Calculated properties

Task: estimate the r2SCAN shifted to the HSE06 gap result for K3ScU2O9 (space group P-3m1).
Answer: index of refraction at 589 nm for light polarized perpendicular to the c-axis 2.10 and RI at 589 nm (along c) 2.11

Q: What does r2SCAN shifted to the HSE06 gap give for Tb2GeNbN5 (space group Cmc21)?
A: The n (E ∥ a, λ = 589 nm) is 3.37, the b-axis refractive index at 589 nm is 3.13 and the RI at 589 nm (along c) is 3.13.

Q: What does r2SCAN+rVV10 shifted to the HSE06 gap give for Rb5LiO2Se (space group P4/mmm)?
A: The index of refraction at 589 nm for light polarized perpendicular to the c-axis is 1.87 and the RI at 589 nm (along c) is 1.83.

Q: What does r2SCAN shifted to the HSE06 gap give for TmCuS2 (space group Pnma)?
A: The n (E ∥ a, λ = 589 nm) is 2.65, the b-axis refractive index at 589 nm is 2.81 and the RI at 589 nm (along c) is 2.83.

Task: estimate the r2SCAN+rVV10 shifted to the HSE06 gap result for Nb3SeCl7 (space group P3m1).
Answer: index of refraction at 589 nm for light polarized perpendicular to the c-axis 2.26 and RI at 589 nm (along c) 2.53

Task: estimate the r2SCAN+rVV10 shifted to the HSE06 gap result for TlUTe2Br (space group P2_1/m).
Answer: n (λ = 589 nm, E at 26° to a) 2.71, RI at 589 nm (10° from the c axis) 2.96 and b-axis refractive index at 589 nm 3.42

Task: estimate the r2SCAN shifted to the HSE06 gap result for CsCuGeF6 (space group C2).
Answer: n (λ = 589 nm, E at 21° to a) 1.44, RI at 589 nm (20° from the c axis) 1.46 and b-axis refractive index at 589 nm 1.46

Q: What does r2SCAN shifted to the HSE06 gap give for barium pyroborate (space group P2_1/c)?
A: The b-axis refractive index at 589 nm is 1.66, the n (λ = 589 nm, E at 24° to a) is 1.69 and the RI at 589 nm (39° from the c axis) is 1.70.

Q: What does r2SCAN shifted to the HSE06 gap give for gamma-dicalcium germanate?
A: The n (E ∥ a, λ = 589 nm) is 1.71, the b-axis refractive index at 589 nm is 1.73 and the RI at 589 nm (along c) is 1.75.

Task: estimate the r2SCAN shifted to the HSE06 gap + spin-orbit coupling result for Cs3Pb2I2Cl5 (space group I4/mmm).
Answer: index of refraction at 589 nm for light polarized perpendicular to the c-axis 2.10 and RI at 589 nm (along c) 2.25

Q: What does r2SCAN+U+rVV10 shifted to the HSE06 gap give for CsUVCl6 (space group P312)?
A: The index of refraction at 589 nm for light polarized perpendicular to the c-axis is 1.71 and the RI at 589 nm (along c) is 1.67.

Q: What does r2SCAN+rVV10 shifted to the HSE06 gap give for C11H20Cl3GaN2 (space group P-1)?
A: The RI at 589 nm (6° from the c axis) is 1.62, the 589 nm index of refraction with vibration direction approximately normal to (100) is 1.71 and the 589 nm refractive index along an indicatrix axis inclined at 11° to b is 1.73.

Q: What does r2SCAN+rVV10 shifted to the HSE06 gap give for Re2Sb4O13 (space group P-1)?
A: The n (λ = 589 nm, E at 14° to a) is 2.18, the 589 nm refractive index along an indicatrix axis inclined at 11° to b is 2.20 and the index of refraction at 589 nm almost perpendicular to the ab-plane is 2.23.

Q: What does r2SCAN shifted to the HSE06 gap give for yttrium(II) oxide (space group Pmmn)?
A: The n (E ∥ a, λ = 589 nm) is 2.11, the b-axis refractive index at 589 nm is 3.09 and the RI at 589 nm (along c) is 2.38.

Task: estimate the r2SCAN shifted to the HSE06 gap + spin-orbit coupling result for K2Ca2BiP (space group P4mm).
Answer: index of refraction at 589 nm for light polarized perpendicular to the c-axis 3.02 and RI at 589 nm (along c) 3.14

Q: What does r2SCAN shifted to the HSE06 gap give for CuMnIO6 (space group P4_2nm)?
A: The index of refraction at 589 nm for light polarized perpendicular to the c-axis is 4.27 and the RI at 589 nm (along c) is 3.86.

Task: estimate the r2SCAN+rVV10 shifted to the HSE06 gap result for Rb4CuAgAs2 (space group C2/m).
Answer: b-axis refractive index at 589 nm 2.59, n (λ = 589 nm, E at 12° to a) 3.14 and RI at 589 nm (11° from the c axis) 3.31

Q: What does r2SCAN shifted to the HSE06 gap + spin-orbit coupling give for Rb3K2NpS6 (space group C2/m)?
A: The b-axis refractive index at 589 nm is 2.27, the n (λ = 589 nm, E at 34° to a) is 2.29 and the RI at 589 nm (53° from the c axis) is 2.30.

Q: What does r2SCAN shifted to the HSE06 gap give for CsNpBS4 (space group P2_1/m)?
A: The b-axis refractive index at 589 nm is 2.35, the RI at 589 nm (38° from the c axis) is 2.46 and the n (λ = 589 nm, E at 22° to a) is 2.86.

Q: What does r2SCAN+rVV10 shifted to the HSE06 gap give for C19H12BrN3O2 (space group P-1)?
A: The 589 nm index of refraction with vibration direction approximately normal to (100) is 1.67, the RI at 589 nm (26° from the c axis) is 2.13 and the 589 nm refractive index along an indicatrix axis inclined at 6° to b is 2.25.

Task: estimate the r2SCAN shifted to the HSE06 gap result for Sr2NpO5 (space group C2/c).
Answer: RI at 589 nm (4° from the c axis) 1.89, b-axis refractive index at 589 nm 1.96 and 589 nm index of refraction with vibration direction approximately normal to (100) 2.00

Q: What does r2SCAN shifted to the HSE06 gap give for Ag2Cu2O3 (space group I4_1/amd)?
A: The index of refraction at 589 nm for light polarized perpendicular to the c-axis is 2.87 and the RI at 589 nm (along c) is 2.90.

Q: What does r2SCAN+rVV10 shifted to the HSE06 gap give for NaLiTl2Cl8 (space group I-4)?
A: The index of refraction at 589 nm for light polarized perpendicular to the c-axis is 2.03 and the RI at 589 nm (along c) is 1.93.

Experiment gives SrZnF4 (I41/a) a refractive index of 1.455 (at 589 nm, in the basal plane).
Task: estimate the r2SCAN shifted to the HSE06 gap result for SrZnF4 (space group P2_1/c).
Answer: RI at 589 nm (39° from the c axis) 1.48, n (λ = 589 nm, E at 44° to a) 1.49 and b-axis refractive index at 589 nm 1.50

Q: What does r2SCAN+U shifted to the HSE06 gap give for monoclinic Li2V2(PO4)3?
A: The b-axis refractive index at 589 nm is 0.96, the RI at 589 nm (12° from the c axis) is 1.44 and the n (λ = 589 nm, E at 23° to a) is 1.54.

Q: What does r2SCAN shifted to the HSE06 gap give for BaPa2O6 (space group P-3m1)?
A: The index of refraction at 589 nm for light polarized perpendicular to the c-axis is 2.13 and the RI at 589 nm (along c) is 2.22.

Task: estimate the r2SCAN+rVV10 shifted to the HSE06 gap result for CsRbAuSb (space group P2_1/m).
Answer: n (λ = 589 nm, E at 21° to a) 2.67, RI at 589 nm (41° from the c axis) 3.61 and b-axis refractive index at 589 nm 3.90

Task: estimate the r2SCAN shifted to the HSE06 gap result for Na2MgB4N4H20 (space group I41/a).
Answer: index of refraction at 589 nm for light polarized perpendicular to the c-axis 1.57 and RI at 589 nm (along c) 1.58

Task: estimate the r2SCAN shifted to the HSE06 gap result for TaVO5 (space group Pnma).
Answer: n (E ∥ a, λ = 589 nm) 2.12, b-axis refractive index at 589 nm 2.13 and RI at 589 nm (along c) 2.11

Task: estimate the r2SCAN shifted to the HSE06 gap + spin-orbit coupling result for Li2GeAt4 (space group C2/m).
Answer: n (λ = 589 nm, E at 24° to a) 3.45, RI at 589 nm (52° from the c axis) 3.56 and b-axis refractive index at 589 nm 3.87

Task: estimate the r2SCAN shifted to the HSE06 gap result for Cs3Bi2F9 (space group P321).
Answer: index of refraction at 589 nm for light polarized perpendicular to the c-axis 1.56 and RI at 589 nm (along c) 1.55

Q: What does r2SCAN+rVV10 shifted to the HSE06 gap give for C14H10FN3O (space group P-1)?
A: The 589 nm refractive index along an indicatrix axis inclined at 45° to b is 1.53, the n (λ = 589 nm, E at 29° to a) is 2.03 and the RI at 589 nm (23° from the c axis) is 2.93.